[MS-B86bl] BiLu2SbO6 (space group R3), +1% biaxial strain in the (0001) plane, other dimensions held (remark: doubtful): calculated energy gap = 3.47 eV